Computed values

- La$_2$Sc (R32): HSE12s+SOC calculated band gap 0.0 eV
- Pb$_4$CdS$_3$Se$_2$(100) slab (I4mm), film 6.3 angstroms in thickness: PET-MAD-S 1.6 (machine-learned potential) γ$_{surf}$ 0.5 J/m2
- SrAlGaS$_4$ (I222): SCAN formation energy referenced to the I422 phases of SrAl$_2$S$_4$ and SrGa$_2$S$_4$ 1.610 meV per atom
- Al$_3$B$_5$P$_5$As$_3$ (P3m1), mercury dopant on an aluminum site (site 2 of 3), sublattice concentration 1/9: DFT-r2SCAN substitution energy E$_{sub}$ 2.1 eV